Computed values

| Crystal | Space group | System | Functional | Remark | Result |
|---|---|---|---|---|---|
| EtOH adsorbed on Ge(100)-(2×1), with one H on each dimer atom | - | molecularly adsorbed at 0.78 per nm² | r2SCAN+rVV10 | not checked against measurements | E_slab+ads − E_slab − E_ads,free -0.35 eV |
| TiN | Fm-3m | interstitial Au | PBEsol on r2SCAN geometries | not checked against measurements; it pushes an atom of N off its site | dissolution energy of Au, referenced to bulk Au 12.11 eV |
| SiI3CH2CHCH2* decomposition to CH2CHCH2* + SiI3* on an Si-terminated IrSi(011) slab with axes labelled so that b < a < c | - | - | rev-vdW-DF2 | this method missed its lab check | barrier height from the adsorbed reactant to the transition state 0.80 eV; E_TS relative to the gas-phase reactant -0.80 eV |
| Zr5Ni4Al | P4/m | structure optimized with r2SCAN | r2SCAN + SOC | - | specific Sharvin conductance, (001) plane 0.463 ×10¹⁵ S/m²; specific Sharvin conductance, (100) plane 0.299 ×10¹⁵ S/m²; specific Sharvin conductance, (110) plane 0.304 ×10¹⁵ S/m²; specific Sharvin conductance, (101) plane 0.446 ×10¹⁵ S/m²; specific Sharvin conductance, (111) plane 0.431 ×10¹⁵ S/m² |
| non-crystalline InGaZnO4 carrying 6.9 OH per nm² of surface | - | O atom (in C2H6GaO; bonded to H and Ga, and to Ga of the surface) of the adsorbed product of the step O-GaEt2* + H2O → O-GaEt(OH)* + C2H6 (earlier: GaEt3 binds at O-H and loses Et as C2H6), coverage 0.86 × 10¹⁴ cm⁻² | r2SCAN+rVV10 | one small patch, and a learned potential made the glass; the surface is metastable, as it has a lower form; the product may have lower forms | O-H bond distance 0.96 Å; O-Ga bond distance 1.98 Å; length of the O-Ga bond to the substrate 1.91 Å; z coordinate relative to the highest non-hydrogen atom of the slab without adsorbate 0.6 Å |
| EtSH adsorbed on fluorinated monoclinic HfO2(001), with 7.6 bridging F per nm² | - | molecularly adsorbed at 0.95 per nm² | RPA@PBEsol//r2SCAN+rVV10 | not checked against measurements; one of several forms of this termination; the surface is metastable, as it has a lower form | E_slab+ads − E_slab − E_ads,free -1.03 eV |
| β-Si3N4 | P6_3/m | interstitial titanium, charge +2, spin 1, about S6 symmetry, nucleus: Si with 4 N at 1.72 to 1.78 Å, 3.47 Å from the atom with the most spin, mean of 6 alike | HSE06 | - | spin density integrated over the atom's Voronoi cell 0.002 electrons; PAW-sphere s spin population of the atom 0.001 electrons; p-projected spin magnetization within the atom's PAW sphere 0.001 electrons |
| the gas-phase reaction Ru(tmm)(CO)3 → Ru(CO)3 + tmm | - | tmm: trimethylenemethane | r2SCAN+rVV10//PBE0-D3(BJ) | not checked against measurements; a species has a lower, rearranged form | reaction enthalpy Δ_rH at T = 298 K 411.7 kJ mol⁻¹ |
| the aqueous oxidation of the Ge-Si bond of Ge(SiH3)(OH)2-SiH3 (a cluster model of SiGe) by H2O2 | - | 1 further explicit water, etchant at 1 mol/L, multistep oxidation | ωB97M-V/C-PCM//B3LYP-D4 | this method missed its lab check | complexation free energy at 25 °C (reactant complex minus separated reactants) 19.6 kJ mol⁻¹; G(TS1) − ΣG(isolated reactants) at 25 °C (Si–O bond formation and 2 H transfers) 90.1 kJ mol⁻¹; Gibbs energy at 25 °C of intermediate 1 (bond not yet cleaved) with respect to the infinitely separated reactants 88.9 kJ mol⁻¹; free energy of the second transition state (Ge–Si bond breaking) relative to the isolated reactants at 25 °C 97.6 kJ mol⁻¹; G_IM2 − ΣG(isolated reactants) at 25 °C (bond-cleaved intermediate with the vacated site unoccupied) 26.0 kJ mol⁻¹; Gibbs energy of the third transition state relative to the separated reactants (Ge-O forms, O-O breaks and 2 H transfers, 25 °C) 68.5 kJ/mol |
| rs-MgO (16-f.u. supercell, 8 Mg replaced with Sr) | - | SG P1, 1 SQS cell, unstressed | r2SCAN+rVV10 | not checked against measurements | relative contribution of O orbitals to the VB edge 0.88; relative contribution of Sr orbitals to the VB edge 0.11; CBM Sr fraction 0.42; CBM O fraction 0.35; CBM Mg fraction 0.23 |
| clean Rh(111) surface | - | C atom (in C5H5Mg; bonded to H, 2 C and Mg; one of 5 alike) of reacted MgCp2 (split into C5H5Mg (on Rh) and C5H5 (on Rh)), coverage 1.01 × 10¹⁴ cm⁻² | r2SCAN on r2SCAN+rVV10 geometries | other products may be lower | Bader charge on C in the ground state -0.20 e |
| wurtzite AlN with Zn on 8.33% of the cation sites and Ti on 8.33% of the cation sites | - | (0001) film at +3% biaxial strain, one quasi-random Al40Zn4Ti4N48 cell, single domain | r2SCAN | not checked against measurements | C11 324 GPa; C12 104 GPa; C13 109 GPa; C33 246 GPa; C44 121 GPa |
| As2Se3 glass | - | reaction As-Se + H2O → As-OH + H-Se of one molecule with one As-Se bond, at the bond giving the lowest saddle point located | rev-vdW-DF2 on r2SCAN+rVV10 geometries | barely checked against measurements; a learned potential made the glass; probably about 0.2 eV too low, to judge by coupled cluster on molecules; the molecule may have easier ways to react | ΔE‡ relative to the molecule's lowest minimum beside the bond 0.71 eV |
| Si(100)-p(2×2) + 13.5 Cl/nm², adsorbed on the bare buckled-dimer surface | - | removal of one surface atom as SiCl2(g), 1.18 nm² surface cell | RPBE//r2SCAN+rVV10 | not checked against measurements; a rebuilt layer, which a real surface needn't reach; an upper bound | energy required for removal at the least strongly held site found, any ligands being taken from the surface 0.87 eV |
| oxygen-deficient wurtzite ZnO (6.25% of O sites vacant, no charge compensation) | - | Zn48O45 supercell, zero stress | LDA | not checked against measurements | electromechanical coupling coefficient k_t² 6.5 % |
| CF2 on the 0.25 ML fcc-O (2×2) precovered Ir(111) surface | - | molecularly adsorbed at 0.98 per nm² | vdW-DF2 | not checked against measurements; at best metastable, as a reacted form is lower in r2SCAN+rVV10 | E_slab+ads − E_slab − E_ads,free -2.22 eV |
| CH3Br/Al3Sc(111) with mixed Al/Sc termination | - | - | r2SCAN+rVV10//rev-vdW-DF2 | the same calculation in rev-vdW-DF2 missed its lab check | chemisorption or physisorption energy (negative if bound) -0.68 eV; formation energy referenced to gas-phase CH4, HBr and H2 0.16 eV |
| first intermediate in the aqueous cleavage of the Ta-O bond of TaO(OH)2-OTaO(OH)2 (a cluster model of Ta2O5) by two HF | - | 3 further explicit waters, etchant at 1 mol/L, its parts already together, a path on which the metal first binds the new group; at this point: with the bond whole and a new group other than water on the metal | B3LYP-D4/C-PCM | - | Ta–O distance to the leaving group 1.956 Å; d(Ta–F) of the new bond 1.967 Å; ∠(new bond, bond to LG) 88 degrees |
| corundum (Al2O3) | - | nitrogen incorporated on the oxygen sublattice, charge +2, spin 1/2, about C1 symmetry, nucleus: O with 4 Al at 1.85 to 2.01 Å, 2.41 Å from the atom with the most spin | r2SCAN on HSE06 geometries | in a test radical the isotropic part was over 25% off the all-electron value | ¹⁷O hyperfine coupling (A_xx + A_yy + A_zz)/3 -19.0 MHz; ¹⁷O anisotropic HFCC A_aniso (A∥ = A_iso + 2A_aniso) -16.1 MHz |
| CHNH(ads) → CNH(ads) + H(ads) on Si-terminated CoSi2(111) | - | - | optB88-vdW//rev-vdW-DF2 | the same calculation in rev-vdW-DF2 missed its lab check; the barrier may be too low, as DFT didn't follow the whole path | barrier height from the adsorbed reactant to the transition state 1.30 eV |
| amorphous oxide with a metal composition of In:Ga:Zn = 3:1:1 | - | In atom (neighbours O at 2.05, 2.10, 2.15, 2.22 and 2.22 Å; nearest metal Ga at 3.15 Å; 4.66 Å from the defect) at an O vacancy (charge +1; the missing O was bonded to 4 In; nearest metals In at 2.1 Å, In at 2.2 Å, In at 2.5 Å, In at 2.6 Å and In at 3.6 Å) | HSE06 on r2SCAN geometries | not checked against measurements; a learned potential made the glass; the structure isn't a minimum in HSE06; this method's Ga and In couplings were 30 to 70% too small in two measured radicals; the isotropic part lacks core polarization; this form is never the stable one in HSE06 | isotropic hyperfine interaction with the indium-115 nucleus 119 MHz; ¹¹⁵In hyperfine coupling tensor principal component (smallest in magnitude) 114 MHz; ¹¹⁵In A-tensor principal value (middle by absolute value) 114 MHz; principal ¹¹⁵In hyperfine coupling constant of greatest magnitude 131 MHz |
| amorphous In-Ga-Zn oxide (In:Ga:Zn = 1:2:1) | - | O atom (neighbours Ga at 1.82 Å (which has 3 O), Zn at 1.88 Å (4 O), Zn at 2.06 Å (4 O); 3.15 Å from the defect) at an O vacancy (charge +1; the missing O was bonded to 1 In, 2 Ga and 1 Zn; nearest metals Ga at 1.9 Å, Zn at 2.0 Å, In at 2.3 Å, Ga at 2.5 Å and Ga at 3.1 Å) | HSE06 on r2SCAN geometries | a learned potential made the glass; this form is never the stable one in HSE06 | integrated s spin density within the atom's PAW sphere 0.003 electrons; p-projected spin density integrated over the atomic PAW sphere 0.060 electrons |
| B2 YMg | Pm-3m | r2SCAN structure | LAK + Boltzmann transport with a constant relaxation time | the same calculation in r2SCAN missed its lab check on Hall coefficients for a constant mean free path; the mean Hall coefficient's sign depends on the scattering that is assumed | normal Hall coefficient at 295 K (low field, negative for n-type conduction) 1.07 ×10⁻¹⁰ m³/C |
| amorphous In-Ga-Zn oxide (In:Ga:Zn = 1:1:4) | - | Zn atom (neighbours O at 1.97, 2.04, 2.05, 2.13 and 2.36 Å; nearest metal Zn at 2.69 Å), defect-free, quenched sample 4 | r2SCAN | not checked against measurements; a learned potential made the glass | initial-state Zn 1s core-level binding energy shift relative to the Zn average in the defect-free film 0.39 eV |